Computed values

When K2SrMgSb2 in Pmc21 is calculated with r2SCAN+rVV10, the mass density is 3.60 g/cm³, the energy relative to competing phases is 2 meV atom⁻¹ and the atomization energy per atom is 2.73 eV/atom.